DFT results

ordered HgSe0.8Te0.2 in #160 by HISS => computed electronic band gap 0.00 eV